compound  space group  method  volume [Å^3/atom]
B1 P1 S3  R-3, rhombohedral  r²SCANh  20.2
Fe3 S3 Tl1  P-3, trigonal  r²SCAN+rVV10  19.2